r2SCAN predicts that KCO2N5 (space group P21/c) has a number of electrons in occupied 3p states per K atom of 6.0, an occupied K 3p band center relative to the valence band maximum of -10.62 eV, a number of electrons in occupied 2p states per C atom of 2.1, an occupied C 2p band center relative to the valence band maximum of -4.54 eV, a number of electrons in occupied 2p states per O atom of 4.4 and an occupied O 2p band center relative to the valence band maximum of -2.93 eV. r²SCAN+U predicts that VNi2BO6 (space group Pnma) has a hole eff. mass (c direction) of 3.1 mₑ, an effective hole mass parallel to a of 4.7 mₑ and a hole effective mass along b of 11 mₑ. r2SCAN predicts that Ta2ScB6 (space group P6/mmm) has an interband part of Im ε(ω) at a photon energy of 0.5 eV of 47, an interband part of Im ε(ω) at a photon energy of 0.75 eV of 32, an interband part of Im ε(ω) at a photon energy of 1 eV of 23, an interband part of Im ε(ω) at a photon energy of 1.25 eV of 19, an interband part of Im ε(ω) at a photon energy of 1.5 eV of 19 and an interband part of Im ε(ω) at a photon energy of 2 eV of 16. r2SCAN gives MgCu2Se2 (space group P2_1) a hole effective mass along b of 0.25 mₑ and an effective hole mass parallel to a of 13 mₑ. r2SCAN predicts that Au4La3Sr (space group P4/mmm) has a number of electrons in occupied 5d states per La atom of 2.3, a band center ε_5d − E_F of occupied La states of -2.36 eV, a number of electrons in occupied 4f states per La atom of 0.2, a band center ε_4f − E_F of occupied La states of -2.13 eV, a number of electrons in occupied 5d states per Au atom of 9.6 and a band center ε_5d − E_F of occupied Au states of -4.78 eV. r2SCAN gives Ga2Cu2PtPdTi2 (space group P-4m2) an interband part of Im ε(ω) at a photon energy of 3 eV of 19 and an interband part of Im ε(ω) at a photon energy of 5 eV of 11. r2SCAN gives Pt5ScB (space group P4/mmm) a mean atomic volume of 15 Å^3/atom. r2SCAN gives Ag4RuLa5 (space group P4/mmm) a mean combined spin moment of each Ru atom and the polarization it induces of 0.41 μ_B. r²SCAN+rVV10 gives C14H18O12S2Zn (space group P-1) a Pugh's ductility index (B/G) of 2.82, a longitudinal speed of sound of 4.57 km/s, a transverse wave speed c_T of 2.24 km/s, a Debye-averaged speed of sound of 2.52 km/s, a Debye characteristic temperature of 359 K and a minimal lattice thermal conductivity (k_min) of 1.2 W/(m·K). r²SCAN+rVV10 predicts that C13H16O3 (space group P21) has a first-neighbor distance r(H–O) of 0.98 Å, a first-neighbor distance r(C–H) of 1.08 Å, a first-neighbor distance r(C–O) of 1.22 Å and a shortest C–C bond length of 1.39 Å. r2SCAN gives PtCo2Hf5 (space group I4/mcm) a theoretical E_gap with SO coupling of 0.00 eV. r2SCAN gives NpLi3S3 (space group R-3) a theoretical bandgap of 1.4 eV. r²SCAN+rVV10 gives C7H5KOS (space group C2/c) an E_form of -0.3 eV per atom. r²SCAN+rVV10 gives Rb3H2I3 (space group P-1) a mean atomic volume of 36 Å^3/atom. HSE06 predicts that C26H22Bi2Br6S4 (space group P-1) has a theoretical E_g^dir of 2.76 eV, a theoretical E_gap with SO coupling of 2.05 eV and a theoretical lowest direct bandgap including spin-orbit interaction of 2.07 eV. r2SCAN gives YAg2F6 (space group Immm) a first-neighbor distance r(Y–F) of 2.25 Å and a first-neighbor distance r(Ag–F) of 2.32 Å.